{"compound": "rock-salt MgO", "system": "point defect Au(Mg), charge state +3", "method": "r2SCAN", "remark": "such values missed their lab check, which had only other elements; the frozen core may make Mg's shifts 10 to 20% too large", "initial-state chemical shift of the Mg 2p binding energy with respect to the defect-free host, averaged over 9 atoms located 3.1 Å from the center of the defect [eV]": 1.24}